{"formula": "clean Ru(0001)", "case": "C atom (bonded to O and Co, and to 3 Ru of the surface; one of 2 alike) of intact adsorbed CoCp(CO)2, coverage 0.99 per nm²", "xc": "RPBE ΔSCF on r²SCAN+rVV10 geometries", "remark": "its lab check passed, but had no case like this; at best metastable, as a reacted form is lower", "C 1s BE (vs. E_F, one-point calibration to experiment) [eV]": 285.28}